First-principles data

Formula  Symmetry  System  Functional  Remark  Net spin moment of the cell [μB]  Largest spin moment on one atom [μB]
half-Heusler TiPtGe  F-43m  Ni substituting for Ti, 1 in 8  BEEF-vdW  doubtful: the moment doesn't fit the electron count, so bands are partly filled on this k-mesh  1.818  0.900
HgTeO3  P-1  Ga_Hg defect (5-fold site), sublattice concentration 1/8  SOGGA  -  0.974  0.166
Zn2SiO4-V  Imma  Au_Si defect, sublattice concentration 1/4  DFT (PBEsol)  doubtful: the moment doesn't fit the electron count, so bands are partly filled on this k-mesh  0.500  0.116
trirutile-type MgBi2O6  -  Pb_Bi defect, 6.25% Pb substitution  r²SCAN+rVV10  doubtful: the moment doesn't fit the electron count, so bands are partly filled on this k-mesh  0.750  0.079
Cs2PoAt6  Fm-3m  Al_Po defect, sublattice concentration 1/4  DFT (r2SCAN)  doubtful  0.500  0.044
monoclinic LiBaPO4  -  Si_P defect, sublattice concentration 1/6  DFT (r2SCAN)  -  1  0.381
CdFe2O4  I4_1/amd  neutral F_i defect, cell size N_atoms = 28  DFT (LDA)  doubtful: the moment doesn't fit the electron count, so bands are partly filled on this k-mesh  1.142  3.957
AgInPtO4  Imma  Ni_Ag defect, sublattice concentration 1/4  DFT (PBEsol)  doubtful: the moment doesn't fit the electron count, so bands are partly filled on this k-mesh  1.167  1.199